Simulation summary

AlN, Li_Al-Si_Al, charge 0, spin 1/2, about C1 symmetry, nucleus: Si with 4 N at 1.71 to 1.80 Å, part of the defect, 3.78 Å from the atom with the most spin; PBEsol on HSE06 geometries; net spin on the atom (in its Voronoi cell): 0.000 electrons
GaP, Pt_Ga center, charge -2, spin 1/2, about Cs symmetry, nucleus: P with 4 Ga at 2.35 to 2.38 Å, 5.88 Å from the atom with the most spin; DD-PBE0 on HSE06 geometries; net spin on the atom (in its Voronoi cell): 0.013 electrons
monoclinic HfO2 [P21/c], C on O's site next to Ta on Hf's site, charge -2, spin 1/2, on the O site with 4 Hf at a mean 2.20 Å, about C1 symmetry, nucleus: Hf with 7 O at 2.05 to 2.26 Å, 3.43 Å from the atom with the most spin; PBEsol on HSE06 geometries; net spin on the atom (in its Voronoi cell): 0.018 electrons
cubic In₂O₃, Be_In center, charge +1, spin 1, on the In site with 6 O at a mean 2.19 Å, about C1 symmetry, nucleus: In with 6 O at 2.14 to 2.32 Å, 2.14 Å from the atom with the most spin; PBEsol on HSE06 geometries (remark: a lower, rearranged state exists); net spin on the atom (in its Voronoi cell): -0.008 electrons
rutile SnO₂ [P4₂/mnm], N_O-Zn_Sn, charge 0, spin 1/2, about C1 symmetry, nucleus: Sn with 5 O at 2.03 to 2.08 Å and 1 N at 2.17 Å, 2.17 Å from the atom with the most spin; DD-PBE0 on HSE06 geometries; net spin on the atom (in its Voronoi cell): -0.003 electrons
4H-SiC [P63mc], Be on C's site, 4H polytype, charge +1, spin 3/2, on the quasi-cubic site of C, about C3v symmetry, nucleus: Si with 3 C at 1.85 Å and 1 Be at 2.11 Å, 2.11 Å from the atom with the most spin; DD-PBE0 on HSE06 geometries (remark: this charge is never the stable one); net spin on the atom (in its Voronoi cell): 0.224 electrons
tetragonal HfSiO₄ [I4₁/amd], P_Si-Y_Hf, charge +1, spin 1/2, about Cs symmetry, nucleus: Hf with 8 O at 2.05 to 2.27 Å, 2.25 Å from the atom with the most spin; PBEsol on HSE06 geometries; net spin on the atom (in its Voronoi cell): -0.005 electrons
zinc-blende InP [F-43m], Se on P's site next to a vacancy of In, charge -1, spin 1/2, about Cs symmetry, nucleus: In with 4 P at 2.54 to 2.57 Å, 2.55 Å from the atom with the most spin, mean of 2 alike; r²SCAN on HSE06 geometries; net spin on the atom (in its Voronoi cell): 0.002 electrons
hexagonal La₂O₃ [P3̄m1], Cu_La center, charge -1, spin 1/2, about Cs symmetry, nucleus: La with 7 O at 2.35 to 2.77 Å, 3.31 Å from the atom with the most spin, mean of 2 alike; DD-PBE0 on HSE06 geometries; net spin on the atom (in its Voronoi cell): -0.001 electrons
monoclinic ZrO₂, Pb_Zr center, charge +1, spin 1/2, about C1 symmetry, nucleus: Pb with 7 O at 2.09 to 2.49 Å, part of the defect, 2.49 Å from the atom with the most spin; DD-PBE0 on HSE06 geometries; net spin on the atom (in its Voronoi cell): 0.000 electrons
Si, S_Si-Nᵢ, charge 0, spin 1/2, about Cs symmetry, nucleus: Si with 4 Si at 2.36 to 2.37 Å, 5.91 Å from the atom with the most spin, mean of 2 alike; r²SCAN on HSE06 geometries (remark: the cell is far too small for this state); net spin on the atom (in its Voronoi cell): 0.010 electrons
tetragonal ZrSiO₄ [I4₁/amd], P_Si center, charge -2, spin 1/2, about C1 symmetry, nucleus: Si with 4 O at 1.66 to 1.74 Å and 1 P at 2.45 Å, 2.45 Å from the atom with the most spin; HSE06 (remark: this charge is never the stable one); net spin on the atom (in its Voronoi cell): 0.037 electrons; net s spin on the atom (in its PAW sphere): 0.004 electrons; net p spin on the atom (in its PAW sphere): 0.011 electrons; net d spin on the atom (in its PAW sphere): 0.005 electrons
HfZrO₄ [Pc], Sc_Hf-Hᵢ, polar orthorhombic phase, Hf and Zr in alternate (001) planes, charge -1, spin 1/2, about C1 symmetry, nucleus: Zr with 7 O at 2.05 to 2.25 Å, 3.54 Å from the atom with the most spin; HSE06 (remark: this charge is never the stable one); net spin on the atom (in its Voronoi cell): 0.017 electrons; net s spin on the atom (in its PAW sphere): 0.004 electrons; net d spin on the atom (in its PAW sphere): 0.013 electrons
Ge, Mn_Ge center, at the measured lattice, charge -2, spin 5/2, about Td symmetry, nucleus: Ge with 4 Ge at 2.44 to 2.45 Å, 6.19 Å from the atom with the most spin, mean of 12 alike; PBEsol on HSE06 geometries; net spin on the atom (in its Voronoi cell): 0.014 electrons
β-Si₃N₄, Ge_Si-Mg_Si, charge -1, spin 1/2, about Cs symmetry, nucleus: Si with 4 N at 1.73 to 1.74 Å, 3.31 Å from the atom with the most spin, mean of 2 alike; r²SCAN on HSE06 geometries; net spin on the atom (in its Voronoi cell): 0.000 electrons
zinc-blende SiGe, Hg_Si center, an ordered alloy, charge -1, spin 1/2, about Cs symmetry, nucleus: Ge with 4 Si at 2.40 to 2.41 Å, 3.82 Å from the atom with the most spin, mean of 2 alike; HSE06 (remark: sensitive to the k-mesh); net spin on the atom (in its Voronoi cell): 0.033 electrons; net s spin on the atom (in its PAW sphere): 0.003 electrons; net p spin on the atom (in its PAW sphere): 0.019 electrons; net d spin on the atom (in its PAW sphere): 0.001 electrons
GaAs, B_Ga-V_Ga, charge -2, spin 1/2, about Cs symmetry, nucleus: Ga with 4 As at 2.45 to 2.49 Å, 6.1 Å from the atom with the most spin, mean of 2 alike; DD-PBE0 on HSE06 geometries; net spin on the atom (in its Voronoi cell): 0.018 electrons